1. amorphous InGaZnO4 of low density (4.75 g/cm³), Zn atom (neighbours O at 1.80, 1.88 and 2.09 Å; nearest metal Ga at 2.83 Å; 2.53 Å from the defect) at an O vacancy (charge +2; the missing O was bonded to 1 In and 2 Zn; nearest metals In at 2.3 Å, Zn at 2.5 Å, Zn at 2.8 Å, Ga at 3.2 Å and Ga at 3.4 Å): r2SCAN ΔSCF (remark: not checked against measurements; a learned potential made the glass; without the cell's charged background, about 0.2 eV higher per unit of positive charge) core-electron binding energy shift ΔCEBE of Zn 2p from the Zn mean in the defect-free film 1.62 eV
2. amorphous In-Ga-Zn oxide (In:Ga:Zn = 1:2:1), Zn atom (neighbours O at 1.92, 2.04 and 2.05 Å; H at 1.61 Å; nearest metal Ga at 3.00 Å; 1.61 Å from the defect) at interstitial H (charge -1; as H on metal; nearest metals Zn at 1.6 Å, In at 2.2 Å, Ga at 2.2 Å, Ga at 3.3 Å and Zn at 3.6 Å): LAK ΔSCF on r2SCAN geometries (remark: not checked against measurements; a learned potential made the glass; usually not the lowest form at this charge; includes a lasting rearrangement of the glass; without the cell's charged background, about 0.2 eV higher per unit of positive charge) core-electron binding energy shift ΔCEBE of Zn 2p from the Zn mean in the defect-free film -0.11 eV
3. amorphous ternary oxide containing gallium and zinc in a mole ratio of 1 to 5, Zn atom (neighbours O at 1.88, 1.96 and 2.02 Å; H at 1.66 Å; nearest metal Zn at 2.84 Å; 1.66 Å from the defect) at an O vacancy holding one H (charge -1; as H on metal; the missing O was bonded to 1 Ga and 3 Zn; nearest metals Zn at 1.4 Å, Zn at 1.9 Å, Zn at 2.0 Å, Ga at 2.3 Å and Zn at 3.3 Å): HSE06 ΔSCF on r2SCAN geometries (remark: not checked against measurements; a learned potential made the glass; it may ionize in a larger cell; metals trap two of the electrons, and in HSE06 such forms are almost never as stable as charge +1; without the cell's charged background, about 0.2 eV higher per unit of positive charge) core-electron binding energy shift ΔCEBE of Zn 2p from the Zn mean in the defect-free film -0.10 eV